Relaxed structures from a DFT study of the reaction Ge-H* + SiH(NMe2)3 → Ge-NMe2* + SiH2(NMe2)2 (ligand's swap with surface hydrogen) on Ge(100)-(2×1), with one H on each dimer atom

They can include metastable forms and reference structures, such as a clean host or a free molecule. Learned potentials proposed many of the starting structures, and made any amorphous part.

A slab (C6Ge56H43N3Si), relaxed in r2SCAN+rVV10 with the first 32 atoms held:
109
Lattice="11.3135 0 0 0 11.3135 0 0 0 30" pbc="T T F"
H 3.677 0.849 6.007
H 9.331 0.846 6
H 4.808 1.98 6.007
H 10.467 1.982 6
H 0.846 3.674 6
H 6.505 3.677 6.007
H 1.982 4.811 6
H 7.637 4.808 6.007
H 3.674 6.503 6
H 9.334 6.505 6.007
H 4.811 7.639 6
H 10.465 7.637 6.007
H 0.849 9.334 6.007
H 6.503 9.331 6
H 1.98 10.465 6.007
H 7.639 10.467 6
Ge 2.828 0 6.937
Ge 8.485 0 6.937
Ge 0 2.828 6.937
Ge 5.657 2.828 6.937
Ge 2.828 5.657 6.937
Ge 8.485 5.657 6.937
Ge 0 8.485 6.937
Ge 5.657 8.485 6.937
Ge 1.414 1.414 8.352
Ge 7.071 1.414 8.352
Ge 4.243 4.243 8.352
Ge 9.899 4.243 8.352
Ge 1.414 7.071 8.352
Ge 7.071 7.071 8.352
Ge 4.243 9.899 8.352
Ge 9.899 9.899 8.352
Ge 11.292 0.023 9.757
Ge 8.507 2.807 9.756
Ge 2.806 2.85 9.758
Ge 0.02 5.636 9.758
Ge 5.634 5.68 9.758
Ge 2.852 8.463 9.756
Ge 8.462 8.506 9.759
Ge 5.68 11.289 9.757
Ge 4.244 1.411 11.08
Ge 7.072 4.243 11.081
Ge 9.897 7.071 11.088
Ge 1.418 9.9 11.08
Ge 9.898 1.415 11.251
Ge 1.414 4.246 11.252
Ge 4.243 7.074 11.254
Ge 7.068 9.896 11.256
Ge 5.659 2.826 12.438
Ge 8.48 5.655 12.449
Ge 0.003 8.489 12.441
Ge 2.833 11.311 12.444
Ge 8.484 -0.001 12.709
Ge 11.311 2.832 12.708
Ge 2.828 5.662 12.711
Ge 5.654 8.483 12.723
Ge 1.495 1.335 13.989
Ge 6.991 1.496 13.999
Ge 4.326 4.16 13.989
Ge 9.818 4.326 14.004
Ge 7.152 6.986 14.014
Ge 1.331 7.158 14.003
Ge 9.981 9.819 13.995
Ge 4.158 9.982 14.015
Ge 3.351 2.307 15.249
Ge 5.118 0.548 15.254
Ge 7.96 3.352 15.262
Ge 6.187 5.107 15.259
Ge 10.78 6.195 15.259
Ge 9.017 7.962 15.255
Ge 2.284 9.025 15.268
Ge 0.526 10.795 15.254
H 5.487 0.198 16.705
H 2.977 2.684 16.693
H 8.33 2.972 16.708
H 5.79 5.435 16.707
H 11.162 5.818 16.702
H 8.637 8.345 16.693
H 2.637 8.653 16.719
H 0.162 11.193 16.694
H 5.573 9.013 16.947
H 8.915 10.636 17.119
H 6.449 7.569 17.475
H 4.715 7.714 17.793
C 5.661 8.27 17.757
H 7.356 10.754 17.95
H 10.655 9.036 18.105
C 8.43 10.645 18.105
H 9.172 6.869 18.195
H 7.975 5.572 18.336
H 8.797 0.22 18.64
N 8.711 9.422 18.83
H 4.801 10.638 18.839
C 8.665 6.217 18.904
N 5.963 8.876 19.032
C 10.129 9.223 19.054
H 9.417 5.562 19.362
C 4.942 9.778 19.511
H 10.593 10.107 19.513
H 3.974 9.267 19.593
H 10.297 8.369 19.711
Si 7.495 8.634 19.762
N 7.981 6.995 19.913
H 6.534 5.53 20.43
H 5.208 10.161 20.497
C 7.306 6.163 20.891
H 7.316 9.158 21.145
H 8.021 5.502 21.396
H 6.825 6.781 21.651

A slab (C6Ge56H43N3Si), relaxed in r2SCAN+rVV10 with the first 32 atoms held:
109
Lattice="11.3135 0 0 0 11.3135 0 0 0 30" pbc="T T F"
H 3.677 0.849 6.007
H 9.331 0.846 6
H 4.808 1.98 6.007
H 10.467 1.982 6
H 0.846 3.674 6
H 6.505 3.677 6.007
H 1.982 4.811 6
H 7.637 4.808 6.007
H 3.674 6.503 6
H 9.334 6.505 6.007
H 4.811 7.639 6
H 10.465 7.637 6.007
H 0.849 9.334 6.007
H 6.503 9.331 6
H 1.98 10.465 6.007
H 7.639 10.467 6
Ge 2.828 0 6.937
Ge 8.485 0 6.937
Ge 0 2.828 6.937
Ge 5.657 2.828 6.937
Ge 2.828 5.657 6.937
Ge 8.485 5.657 6.937
Ge 0 8.485 6.937
Ge 5.657 8.485 6.937
Ge 1.414 1.414 8.352
Ge 7.071 1.414 8.352
Ge 4.243 4.243 8.352
Ge 9.899 4.243 8.352
Ge 1.414 7.071 8.352
Ge 7.071 7.071 8.352
Ge 4.243 9.899 8.352
Ge 9.899 9.899 8.352
Ge 11.292 0.021 9.757
Ge 2.809 2.849 9.758
Ge 8.507 2.805 9.757
Ge 0.022 5.636 9.757
Ge 5.636 5.679 9.758
Ge 2.852 8.463 9.758
Ge 8.46 8.509 9.758
Ge 5.68 11.291 9.758
Ge 4.246 1.412 11.085
Ge 7.07 4.239 11.082
Ge 9.898 7.073 11.081
Ge 1.417 9.899 11.082
Ge 1.417 4.245 11.249
Ge 9.895 1.408 11.252
Ge 4.248 7.075 11.255
Ge 7.067 9.899 11.258
Ge 5.661 2.825 12.449
Ge 8.484 5.656 12.439
Ge 11.31 8.49 12.44
Ge 2.835 11.309 12.447
Ge 0 2.826 12.697
Ge 2.835 5.66 12.707
Ge 5.657 8.487 12.728
Ge 8.479 11.31 12.719
Ge 1.495 1.336 13.984
Ge 6.984 1.491 14.016
Ge 4.328 4.164 13.999
Ge 9.821 4.318 13.983
Ge 7.161 6.985 14.008
Ge 1.334 7.155 13.988
Ge 9.975 9.813 14.005
Ge 4.159 9.987 14.026
Ge 10.797 6.171 15.24
Ge 0.519 10.799 15.247
Ge 5.113 0.548 15.282
Ge 3.348 2.307 15.251
Ge 7.967 3.357 15.253
Ge 6.197 5.117 15.262
Ge 9.04 7.931 15.255
Ge 2.272 9.024 15.26
H 6.358 9.015 16.605
H 5.471 0.203 16.737
H 2.959 2.688 16.691
H 8.371 2.999 16.692
H 5.821 5.48 16.71
H 11.175 5.794 16.685
H 8.698 8.29 16.706
H 2.603 8.634 16.712
H 0.154 11.209 16.682
H 8.142 10.752 17.174
H 4.749 9.061 17.337
C 5.803 8.829 17.529
H 5.87 7.751 17.747
H 10.935 8.71 18.145
H 7.086 1.545 18.258
N 6.317 9.653 18.598
Si 7.915 10.277 18.574
H 9.134 6.996 18.677
H 10.673 10.365 18.726
C 10.475 9.314 18.943
N 9.052 9.078 19.043
C 7.468 1.569 19.281
H 8.176 2.405 19.356
H 7.638 7.585 19.425
C 8.719 7.717 19.398
N 8.104 0.311 19.609
H 4.491 9.896 19.608
C 5.527 9.593 19.808
H 6.622 1.786 19.949
H 10.987 9.062 19.882
H 5.495 8.582 20.241
H 9.121 7.458 20.388
H 5.94 10.27 20.558
C 8.664 0.274 20.94
H 9.439 1.041 21.064
H 9.113 10.612 21.129
H 7.9 0.455 21.711

A slab (C6Ge56H43N3Si), relaxed in r2SCAN+rVV10 with the first 32 atoms held:
109
Lattice="11.3135 0 0 0 11.3135 0 0 0 30" pbc="T T F"
H 3.677 0.849 6.007
H 9.331 0.846 6
H 4.808 1.98 6.007
H 10.467 1.982 6
H 0.846 3.674 6
H 6.505 3.677 6.007
H 1.982 4.811 6
H 7.637 4.808 6.007
H 3.674 6.503 6
H 9.334 6.505 6.007
H 4.811 7.639 6
H 10.465 7.637 6.007
H 0.849 9.334 6.007
H 6.503 9.331 6
H 1.98 10.465 6.007
H 7.639 10.467 6
Ge 2.828 0 6.937
Ge 8.485 0 6.937
Ge 0 2.828 6.937
Ge 5.657 2.828 6.937
Ge 2.828 5.657 6.937
Ge 8.485 5.657 6.937
Ge 0 8.485 6.937
Ge 5.657 8.485 6.937
Ge 1.414 1.414 8.352
Ge 7.071 1.414 8.352
Ge 4.243 4.243 8.352
Ge 9.899 4.243 8.352
Ge 1.414 7.071 8.352
Ge 7.071 7.071 8.352
Ge 4.243 9.899 8.352
Ge 9.899 9.899 8.352
Ge 11.291 0.021 9.757
Ge 8.506 2.805 9.757
Ge 2.807 2.851 9.758
Ge 0.022 5.635 9.757
Ge 5.634 5.679 9.757
Ge 2.852 8.463 9.757
Ge 8.464 8.507 9.759
Ge 5.68 11.29 9.758
Ge 4.245 1.414 11.082
Ge 7.07 4.242 11.081
Ge 9.9 7.07 11.085
Ge 1.414 9.897 11.081
Ge 9.895 1.408 11.252
Ge 1.414 4.244 11.252
Ge 4.246 7.074 11.253
Ge 7.071 9.898 11.256
Ge 5.66 2.827 12.445
Ge 8.482 5.656 12.443
Ge 0.003 8.484 12.446
Ge 2.829 11.312 12.438
Ge 11.308 2.825 12.702
Ge 2.831 5.661 12.71
Ge 5.661 8.484 12.719
Ge 8.484 11.308 12.721
Ge 1.49 1.331 13.986
Ge 6.986 1.495 14.01
Ge 4.326 4.165 13.996
Ge 9.815 4.319 13.991
Ge 7.161 6.989 14.009
Ge 1.336 7.152 14.003
Ge 9.979 9.802 14.008
Ge 4.158 9.983 14.001
Ge 3.343 2.308 15.244
Ge 5.103 0.546 15.254
Ge 7.956 3.359 15.263
Ge 6.188 5.125 15.262
Ge 10.788 6.171 15.251
Ge 9.027 7.938 15.277
Ge 2.298 9.019 15.264
Ge 0.53 10.784 15.25
H 5.442 0.201 16.711
H 2.966 2.68 16.689
H 8.34 2.982 16.706
H 5.806 5.5 16.705
H 11.177 5.761 16.682
H 8.682 8.317 16.727
H 2.687 8.65 16.708
H 8.148 10.841 16.679
H 0.155 11.182 16.688
H 6.432 9.121 17.198
H 0.116 8.463 17.639
C 8.259 11.003 17.764
H 7.604 0.533 18.03
H 9.293 11.3 17.953
C 6.602 9.307 18.269
H 10.434 7.314 18.546
N 7.94 9.8 18.497
H 5.83 10.018 18.599
C 11.157 8.125 18.652
H 6.451 8.367 18.804
H 0.661 10.676 18.826
H 0.752 7.713 19.113
N 10.604 9.193 19.452
C 0.24 10.245 19.745
Si 8.927 9.241 19.79
H 8.49 7.83 19.986
H 1.081 9.863 20.341
H 11.069 11.045 20.305
H 7.082 11.29 20.401
N 8.735 10.255 21.159
C 7.617 11.156 21.341
H 7.962 0.829 21.678
H 6.905 10.784 22.091
H 10.291 9.315 22.201
C 9.483 10.026 22.378
H 9.928 10.957 22.753
H 8.843 9.622 23.175

A slab (C6Ge56H43N3Si), relaxed in r2SCAN+rVV10 with the first 32 atoms held:
109
Lattice="11.3135 0 0 0 11.3135 0 0 0 30" pbc="T T F"
H 3.677 0.848 6.007
H 9.331 0.846 6
H 4.808 1.98 6.007
H 10.467 1.982 6
H 0.846 3.674 6
H 6.505 3.677 6.007
H 1.982 4.811 6
H 7.637 4.808 6.007
H 3.674 6.503 6
H 9.334 6.505 6.007
H 4.811 7.639 6
H 10.465 7.637 6.007
H 0.848 9.334 6.007
H 6.503 9.331 6
H 1.98 10.465 6.007
H 7.639 10.467 6
Ge 2.828 0 6.937
Ge 8.485 0 6.937
Ge 0 2.828 6.937
Ge 5.657 2.828 6.937
Ge 2.828 5.657 6.937
Ge 8.485 5.657 6.937
Ge 0 8.485 6.937
Ge 5.657 8.485 6.937
Ge 1.414 1.414 8.352
Ge 7.071 1.414 8.352
Ge 4.243 4.243 8.352
Ge 9.899 4.243 8.352
Ge 1.414 7.071 8.352
Ge 7.071 7.071 8.352
Ge 4.243 9.899 8.352
Ge 9.899 9.899 8.352
Ge 11.29 0.022 9.758
Ge 2.807 2.849 9.758
Ge 8.507 2.806 9.758
Ge 0.021 5.636 9.758
Ge 5.635 5.679 9.758
Ge 2.851 8.463 9.757
Ge 8.462 8.508 9.759
Ge 5.681 11.29 9.758
Ge 4.245 1.412 11.082
Ge 7.071 4.241 11.083
Ge 9.897 7.073 11.085
Ge 1.414 9.899 11.081
Ge 9.896 1.412 11.255
Ge 1.412 4.241 11.251
Ge 4.245 7.074 11.252
Ge 7.073 9.901 11.257
Ge 5.66 2.824 12.445
Ge 8.481 5.658 12.445
Ge -0.001 8.489 12.444
Ge 2.831 11.31 12.441
Ge 8.485 0.001 12.724
Ge 11.31 2.827 12.71
Ge 2.828 5.657 12.704
Ge 5.658 8.487 12.715
Ge 1.497 1.331 13.991
Ge 6.983 1.495 14.016
Ge 4.322 4.161 13.99
Ge 9.815 4.325 13.999
Ge 7.154 6.993 14.005
Ge 1.333 7.151 13.993
Ge 9.987 9.818 14.012
Ge 4.163 9.983 14.004
Ge 3.353 2.303 15.249
Ge 5.11 0.537 15.266
Ge 7.948 3.37 15.262
Ge 6.178 5.129 15.253
Ge 10.788 6.185 15.254
Ge 9.024 7.945 15.258
Ge 2.303 9.007 15.254
Ge 0.549 10.781 15.26
H 5.462 0.163 16.715
H 2.971 2.684 16.691
H 8.33 3.02 16.711
H 5.778 5.492 16.694
H 11.166 5.809 16.699
H 8.644 8.31 16.699
H 2.665 8.61 16.695
H 0.204 11.174 16.706
H 8.909 11.17 16.677
H 7.505 0.618 17.445
H 6.252 8.906 17.368
C 8.459 0.13 17.646
H 9.124 0.869 18.113
H 10.16 9.41 18.108
H 7.114 6.764 18.206
H 4.04 9.494 18.44
H 3.692 11.23 18.435
N 8.275 10.298 18.509
Si 6.755 9.504 18.643
C 9.525 9.717 18.952
C 4.201 10.426 18.986
N 5.617 10.693 19.118
H 5.526 1.483 19.2
C 7.225 6.85 19.288
H 8.268 6.599 19.54
H 10.1 10.441 19.545
H 9.337 8.84 19.57
N 6.855 8.178 19.723
C 5.908 0.629 19.78
H 6.583 6.092 19.754
H 6.984 0.75 19.901
H 3.713 10.332 19.966
H 5.443 0.675 20.774
C 6.941 8.37 21.154
H 6.609 9.376 21.417
H 7.965 8.239 21.536
H 6.3 7.653 21.681

A slab (C2Ge56H29N), relaxed in r2SCAN+rVV10 with the first 32 atoms held:
88
Lattice="11.3135 0 0 0 11.3135 0 0 0 30" pbc="T T F"
H 3.677 0.849 6.007
H 9.331 0.846 6
H 4.808 1.98 6.007
H 10.467 1.982 6
H 0.846 3.674 6
H 6.505 3.677 6.007
H 1.982 4.811 6
H 7.637 4.808 6.007
H 3.674 6.503 6
H 9.334 6.505 6.007
H 4.811 7.639 6
H 10.465 7.637 6.007
H 0.849 9.334 6.007
H 6.503 9.331 6
H 1.98 10.465 6.007
H 7.639 10.467 6
Ge 2.828 0 6.937
Ge 8.485 0 6.937
Ge 0 2.828 6.937
Ge 5.657 2.828 6.937
Ge 2.828 5.657 6.937
Ge 8.485 5.657 6.937
Ge 0 8.485 6.937
Ge 5.657 8.485 6.937
Ge 1.414 1.414 8.352
Ge 7.071 1.414 8.352
Ge 4.243 4.243 8.352
Ge 9.899 4.243 8.352
Ge 1.414 7.071 8.352
Ge 7.071 7.071 8.352
Ge 4.243 9.899 8.352
Ge 9.899 9.899 8.352
Ge 11.291 0.02 9.758
Ge 8.507 2.805 9.755
Ge 2.807 2.85 9.759
Ge 0.023 5.636 9.759
Ge 5.635 5.679 9.757
Ge 2.847 8.465 9.758
Ge 8.463 8.508 9.759
Ge 5.68 11.291 9.758
Ge 4.245 1.413 11.084
Ge 7.07 4.238 11.079
Ge 9.901 7.074 11.086
Ge 1.407 9.895 11.09
Ge 9.895 1.411 11.249
Ge 4.242 7.074 11.249
Ge 1.415 4.244 11.253
Ge 7.075 9.904 11.256
Ge 5.659 2.828 12.448
Ge 8.489 5.65 12.437
Ge 2.831 11.309 12.442
Ge 11.3 8.492 12.464
Ge 8.49 0 12.722
Ge -0.001 2.821 12.703
Ge 2.833 5.66 12.71
Ge 5.658 8.487 12.71
Ge 1.497 1.331 13.99
Ge 6.988 1.498 14.012
Ge 4.327 4.166 14
Ge 9.817 4.311 13.993
Ge 7.146 6.976 13.987
Ge 1.338 7.153 14.002
Ge 9.963 9.814 14.038
Ge 4.161 9.982 14.006
Ge 3.349 2.307 15.249
Ge 5.111 0.544 15.263
Ge 7.952 3.366 15.267
Ge 6.185 5.129 15.266
Ge 10.81 6.151 15.256
Ge 9.017 7.884 15.273
Ge 2.297 9.018 15.266
Ge 0.535 10.79 15.26
H 6.499 8.701 16.445
H 5.458 0.185 16.718
H 2.968 2.681 16.693
H 8.341 3.002 16.711
H 5.806 5.518 16.704
H 11.185 5.759 16.697
H 2.677 8.639 16.71
H 0.187 11.194 16.703
H 7.51 10.103 16.859
N 8.459 8.193 17.018
C 7.292 9.051 17.113
H 9.808 9.648 17.82
H 10.374 7.961 17.853
C 9.494 8.6 17.955
H 6.899 9.033 18.135
H 9.12 8.494 18.979

A slab (C2Ge56H29N), relaxed in r2SCAN+rVV10 with the first 32 atoms held:
88
Lattice="11.3135 0 0 0 11.3135 0 0 0 30" pbc="T T F"
H 3.677 0.849 6.007
H 9.331 0.846 6
H 4.808 1.98 6.007
H 10.467 1.982 6
H 0.846 3.674 6
H 6.505 3.677 6.007
H 1.982 4.811 6
H 7.637 4.808 6.007
H 3.674 6.503 6
H 9.334 6.505 6.007
H 4.811 7.639 6
H 10.465 7.637 6.007
H 0.849 9.334 6.007
H 6.503 9.331 6
H 1.98 10.465 6.007
H 7.639 10.467 6
Ge 2.828 0 6.937
Ge 8.485 0 6.937
Ge 0 2.828 6.937
Ge 5.657 2.828 6.937
Ge 2.828 5.657 6.937
Ge 8.485 5.657 6.937
Ge 0 8.485 6.937
Ge 5.657 8.485 6.937
Ge 1.414 1.414 8.352
Ge 7.071 1.414 8.352
Ge 4.243 4.243 8.352
Ge 9.899 4.243 8.352
Ge 1.414 7.071 8.352
Ge 7.071 7.071 8.352
Ge 4.243 9.899 8.352
Ge 9.899 9.899 8.352
Ge 11.291 0.022 9.759
Ge 8.506 2.81 9.758
Ge 2.805 2.852 9.758
Ge 0.021 5.635 9.758
Ge 5.634 5.679 9.759
Ge 2.849 8.464 9.756
Ge 8.463 8.506 9.759
Ge 5.681 11.289 9.756
Ge 4.245 1.412 11.077
Ge 7.074 4.247 11.089
Ge 9.9 7.072 11.087
Ge 1.413 9.897 11.084
Ge 9.898 1.417 11.251
Ge 1.413 4.245 11.255
Ge 4.235 7.069 11.252
Ge 7.072 9.898 11.255
Ge 5.66 2.822 12.44
Ge 0.005 8.48 12.449
Ge 2.832 11.312 12.439
Ge 8.49 5.661 12.457
Ge 8.49 0 12.71
Ge 11.311 2.832 12.713
Ge 2.824 5.658 12.719
Ge 5.647 8.484 12.708
Ge 1.504 1.337 13.99
Ge 6.99 1.49 13.999
Ge 4.323 4.15 13.992
Ge 9.823 4.329 14.017
Ge 7.131 6.986 14.005
Ge 1.323 7.148 14.019
Ge 9.988 9.821 13.996
Ge 4.157 9.981 14.003
Ge 0.534 10.799 15.25
Ge 5.132 0.524 15.263
Ge 3.365 2.29 15.258
Ge 7.955 3.351 15.26
Ge 6.18 5.107 15.256
Ge 10.765 6.199 15.284
Ge 8.971 7.991 15.269
Ge 2.291 9.022 15.264
H 5.509 0.143 16.706
H 2.983 2.672 16.699
H 8.323 2.969 16.704
H 5.782 5.467 16.697
H 11.172 5.794 16.714
H 2.67 8.655 16.711
H 0.165 11.206 16.687
H 6.421 8.166 16.76
N 8.459 8.644 16.929
H 10.449 9.076 17.449
C 7.21 8.195 17.514
C 9.516 8.758 17.919
H 7.277 7.2 17.981
H 6.9 8.906 18.288
H 9.709 7.814 18.452
H 9.246 9.516 18.663

A slab (C2Ge56H29N), relaxed in r2SCAN+rVV10 with the first 32 atoms held:
88
Lattice="11.3135 0 0 0 11.3135 0 0 0 30" pbc="T T F"
H 3.677 0.848 6.007
H 9.331 0.846 6
H 4.808 1.98 6.007
H 10.467 1.982 6
H 0.846 3.674 6
H 6.505 3.677 6.007
H 1.982 4.811 6
H 7.637 4.808 6.007
H 3.674 6.503 6
H 9.334 6.505 6.007
H 4.811 7.639 6
H 10.465 7.637 6.007
H 0.848 9.334 6.007
H 6.503 9.331 6
H 1.98 10.465 6.007
H 7.639 10.467 6
Ge 2.828 0 6.937
Ge 8.485 0 6.937
Ge 0 2.828 6.937
Ge 5.657 2.828 6.937
Ge 2.828 5.657 6.937
Ge 8.485 5.657 6.937
Ge 0 8.485 6.937
Ge 5.657 8.485 6.937
Ge 1.414 1.414 8.352
Ge 7.071 1.414 8.352
Ge 4.243 4.243 8.352
Ge 9.899 4.243 8.352
Ge 1.414 7.071 8.352
Ge 7.071 7.071 8.352
Ge 4.243 9.899 8.352
Ge 9.899 9.899 8.352
Ge 11.291 0.022 9.758
Ge 8.506 2.81 9.758
Ge 2.806 2.85 9.758
Ge 0.02 5.635 9.759
Ge 5.637 5.679 9.758
Ge 2.851 8.463 9.755
Ge 8.463 8.507 9.76
Ge 5.679 11.29 9.758
Ge 4.243 1.412 11.082
Ge 7.076 4.249 11.089
Ge 9.897 7.069 11.087
Ge 1.417 9.9 11.08
Ge 4.245 7.075 11.249
Ge 9.896 1.414 11.25
Ge 1.413 4.242 11.253
Ge 7.068 9.896 11.256
Ge 5.66 2.826 12.44
Ge 0.006 8.483 12.44
Ge 2.829 11.312 12.446
Ge 8.479 5.669 12.462
Ge 11.31 2.824 12.71
Ge 2.835 5.658 12.702
Ge 5.657 8.48 12.719
Ge 8.484 11.312 12.712
Ge 1.491 1.329 13.999
Ge 6.988 1.497 14.005
Ge 4.325 4.159 13.988
Ge 9.818 4.32 14.002
Ge 7.156 7.007 14.034
Ge 1.347 7.154 13.994
Ge 9.994 9.824 13.993
Ge 4.162 9.983 14.007
Ge 3.349 2.308 15.247
Ge 5.113 0.546 15.26
Ge 7.951 3.362 15.264
Ge 6.179 5.123 15.256
Ge 10.822 6.16 15.258
Ge 9.083 7.95 15.276
Ge 2.297 9.018 15.265
Ge 0.533 10.784 15.267
H 8.113 10.415 16.416
H 5.472 0.197 16.715
H 2.976 2.689 16.691
H 8.329 2.983 16.708
H 5.773 5.47 16.699
H 11.219 5.78 16.696
H 2.674 8.633 16.707
H 0.148 11.166 16.705
H 6.777 9.329 16.857
N 8.745 8.502 17.017
C 7.816 9.615 17.099
H 7.374 7.073 17.827
H 9.09 6.612 17.868
C 8.399 7.452 17.962
H 7.817 10.025 18.115
H 8.478 7.84 18.983

A slab (C2Ge56H29N), relaxed in r2SCAN+rVV10 with the first 32 atoms held:
88
Lattice="11.3135 0 0 0 11.3135 0 0 0 30" pbc="T T F"
H 3.677 0.848 6.007
H 9.331 0.846 6
H 4.808 1.98 6.007
H 10.467 1.982 6
H 0.846 3.674 6
H 6.505 3.677 6.007
H 1.982 4.811 6
H 7.637 4.808 6.007
H 3.674 6.503 6
H 9.334 6.505 6.007
H 4.811 7.639 6
H 10.465 7.637 6.007
H 0.848 9.334 6.007
H 6.503 9.331 6
H 1.98 10.465 6.007
H 7.639 10.467 6
Ge 2.828 0 6.937
Ge 8.485 0 6.937
Ge 0 2.828 6.937
Ge 5.657 2.828 6.937
Ge 2.828 5.657 6.937
Ge 8.485 5.657 6.937
Ge 0 8.485 6.937
Ge 5.657 8.485 6.937
Ge 1.414 1.414 8.352
Ge 7.071 1.414 8.352
Ge 4.243 4.243 8.352
Ge 9.899 4.243 8.352
Ge 1.414 7.071 8.352
Ge 7.071 7.071 8.352
Ge 4.243 9.899 8.352
Ge 9.899 9.899 8.352
Ge 11.291 0.022 9.758
Ge 8.506 2.81 9.759
Ge 2.806 2.851 9.758
Ge 0.021 5.635 9.759
Ge 5.635 5.679 9.759
Ge 2.849 8.464 9.756
Ge 8.463 8.507 9.759
Ge 5.681 11.289 9.756
Ge 4.245 1.412 11.077
Ge 7.074 4.249 11.089
Ge 9.9 7.072 11.086
Ge 1.413 9.897 11.083
Ge 9.898 1.416 11.251
Ge 1.413 4.244 11.254
Ge 4.237 7.07 11.251
Ge 7.072 9.899 11.256
Ge 2.831 -0.001 12.439
Ge 5.661 2.822 12.438
Ge 0.004 8.481 12.448
Ge 8.489 5.663 12.458
Ge 8.49 0 12.712
Ge 11.311 2.83 12.711
Ge 2.826 5.658 12.715
Ge 5.648 8.485 12.709
Ge 1.502 1.336 13.991
Ge 6.99 1.493 14
Ge 4.323 4.151 13.988
Ge 9.822 4.327 14.012
Ge 7.134 6.99 14.009
Ge 1.327 7.147 14.013
Ge 9.987 9.821 13.999
Ge 4.158 9.982 14.002
Ge 5.129 0.528 15.261
Ge 3.363 2.294 15.255
Ge 7.954 3.356 15.259
Ge 6.178 5.109 15.254
Ge 10.775 6.191 15.276
Ge 8.983 7.983 15.273
Ge 2.293 9.019 15.262
Ge 0.536 10.795 15.252
H 5.506 0.148 16.703
H 2.983 2.676 16.697
H 8.321 2.983 16.706
H 5.776 5.463 16.696
H 11.18 5.788 16.706
H 2.672 8.65 16.708
H 0.169 11.193 16.692
H 6.459 8.144 16.808
N 8.502 8.599 16.958
C 7.262 8.132 17.547
H 10.501 9.009 17.46
C 9.579 8.661 17.931
H 7.33 7.115 17.966
H 9.786 7.689 18.406
H 6.974 8.807 18.362
H 9.321 9.374 18.722
